BaYP2O8 [P-3m1, No. 164], S atom occupying a P lattice site, 1 of 6 replaced by r²SCAN → DOS near EF (about ±0.4 eV) 0.661 states/eV per atom
Sn2Ge3 [C2/m, No. 12], Si atom occupying a Ge lattice site (site 2 of 3), 1 of 18 replaced by LDA (remark: doubtful: it includes the strain energy of another functional's geometry) → ΔE_sub 0.2 eV